{"compound": "grain boundary diffusion of O in bcc Mo along the Σ5(310)[001] symmetric tilt boundary", "method": "r²SCAN", "remark": "this method missed its lab check", "segregation energy, E_seg, with respect to the most stable bulk site in Mo (negative for attraction) [eV]": -2.21}